Simulation summary

Tb5Au2Sb (I4/mcm) | r2SCAN meta-GGA | V/N: 27 Å³/atom
KBeAlH6 (P312) | r²SCAN shifted to the HSE06 gap | static index of refraction (electronic only): 1.80 | clamped-ion dielectric permittivity ε(∞): 3.24 | real refractive index (589 nm): 1.84 | long-wavelength birefringence: 0.108 | optical birefringence at 589 nm: 0.126 | Abbe number: 26
LaZnAl3 (I4mm) | r2SCAN meta-GGA | G-modulus: 52.1 GPa | Young's modulus: 128 GPa | Poisson's ratio: 0.22 | crystallographic density Dx: 4.66 g/cm^3 | bulk modulus: 76.9 GPa | universal elastic anisotropy index: 0.15
BaAg4As3 (P4/mmm) | r2SCAN meta-GGA | plasma energy ħω_p: 3.48 eV | RMS Fermi velocity: 6.27 ×10⁵ m/s | resistivity–mean free path product (ρλ): 26.5 ×10⁻¹⁶ Ω m² | smallest intraband plasma frequency: 3.41 eV | ħω_p (max): 3.61 eV | product of resistivity and electron mean free path along the most favourable axis: 23.5 ×10⁻¹⁶ Ω m²